r2SCAN run on In4Ga3AlSb8 (Cm), Si_Ga center (site 2 of 3), 1 in 6 (remark: doubtful) finished: substitution energy = 1.39 eV
MACE-MPA-0 (machine-learned potential) run on Ta6C3N (R3), Ge_C center (site 3 of 3), 1 in 12 finished: substitution energy = 3.76 eV
r2SCAN run on Ca3LaPd4 (P4/mmm), Y substituting for La, 1 in 4 finished: substitution energy = -0.26 eV
r2SCAN+SOC run on Cu2SiS3 (Cmc21), In_Si center, 1 in 6 (remark: doubtful: it includes the strain energy of another functional's geometry) finished: substitution energy = 0.44 eV
HSE06 run on Zr2Rh2Ag (P4/mbm), Nb_Zr center, 1 in 12 finished: substitution energy = 1.13 eV
LDA run on ZrNi5Si (P4/mmm), Fe substituting for Ni (12-fold site), 1 in 20 (remark: doubtful: it includes the strain energy of another functional's geometry) finished: substitution energy = 0.34 eV
PBEsol run on FeMnAl2 (P4/mmm), Pt_Fe center, 1 in 8 finished: substitution energy = -1.35 eV
r2SCAN run on Sr2MgAu3Al4 (C222), Pb_Al center (site 1 of 3), 1 in 12 finished: substitution energy = 0.83 eV